Simulation summary

Compound	Symmetry	Method	Result
MgV3(SO4)6	No. 1	r²SCAN+U shifted to the HSE06 gap	theoretical absorption onset energy minus bandgap 0.01 eV; photon energy at which the direct absorption coefficient reaches 10 μm⁻¹ 1.94 eV; coefficient of direct absorption for 589 nm light 18 per μm; maximum theoretical PV efficiency for a 0.5-micrometer-thick absorber (direct absorption only) 15.6 %
K6HF5	No. 12	r2SCAN	energy separation ΔE to the next valence band 2.56 eV
MgCrP2O7	No. 14	r²SCAN+U	Cr quadrupolar coupling magnitude 20.5 MHz; max. NQR freq. (Cr) 10.6 MHz
LaAu2Sn3	No. 12	r2SCAN	real part of the dielectric function at 633 nm -6.7; dielectric loss factor ε″ at 633 nm wavelength 24